DFT results

Crystal & Symmetry & Method & Wavenumber of the lowest-lying optical phonon at the Brillouin zone centre (negative if imaginary) [cm^-1] \\
\hline
SrNi₂Si₂ & I4/mmm & MACE-MPA-0 (machine-learned potential) & 96.56 \\
PdAgZnIn & F4̄3m & PBEsol & 102.8 \\
CsRbTlBi & Imm2 & PET-OMat-S (machine-learned potential) & 18.00 \\
BaIrRhCu & R3m & PBEsol & 47.96 \\
IrCo4Ni3 & P3m1 & r2SCAN & 48.49 \\
In5NP2As2 & Cm & PBEsol & 44.86 \\
PtCuAl₃ & P3m1 & PBEsol & 115.9 \\
Co₂Ag & P3̄m1 & EAM (force field) & 51.85 \\